Compound  Space group  System  Functional  Remark  Copper interstitial migration energy along the most favorable pathway [eV]
scheelite-type lutetium vanadate  I41/a, no. 88  ion: Cu, by: interstitial, directions: 1  r2SCAN (on a learned potential's structures, which DFT didn't relax again where its forces were small, with any size correction from that potential's own relaxations)  -  1.35
Ca3Ga2Te2O12  I41/acd  ion: Cu, by: interstitial, directions: 1  r2SCAN (on a learned potential's structures, which DFT didn't relax again where its forces were small, with any size correction from that potential's own relaxations)  -  4.13
Ir2Ba3O9  R-3c, no. 167  -  r2SCAN (on a learned potential's structures, which DFT didn't relax again where its forces were small, with any size correction from that potential's own relaxations)  here with no correction for the supercell's size  1.07
4H-carborundum  -  -  r2SCAN (on a learned potential's structures, which DFT didn't relax again where its forces were small, with any size correction from that potential's own relaxations)  -  1.64